Calculated properties

Ag/Cu(110) (single adatom, 3% biaxial tensile strain) by r2SCAN+rVV10 -> shortest interatomic distance to Cu at the top of the lowest hopping barrier 2.47 angstrom, z_TS − z_top(clean) for the lowest-barrier hop 1.36 angstrom, net Bader charge at the saddle point of the lowest-energy hopping path -0.03 e, absolute value of the Hirshfeld-projected spin moment on the adatom, easiest-hop TS 0.00 Bohr magnetons